Within r²SCAN+U, monoclinic Ca$_{2}$O$_{8}$V$_{3}$ (C2/m, No. 12) is found to have an E$_{f}$(V_O) at the surface of 3.41 eV. orthorhombic Ag$_{5}$Cd$_{7}$K (011) (Imm2, No. 44) was studied in RPA, on RPBE's structures (remark: relaxed again to a volume 10% larger than its try's), where its ΔE$_{ads}$ of CO at the RPA level equals 0.04 eV.